Simulation summary

With r²SCAN+rVV10, we obtain for Ba3La3MgSe8 [R-3m] an electrons per atom (filled shells, Ba 5p) of 6.0, a band centre from the Fermi level (filled shells, Ba 5p) of -14.28 eV, an electrons per atom (filled shells, La 5d) of 1.8, an electrons per atom (filled shells, La 4f) of 0.2, a band centre from the Fermi level (filled shells, La 4f) of -2.97 eV and an electrons per atom (filled shells, Se 4p) of 5.0.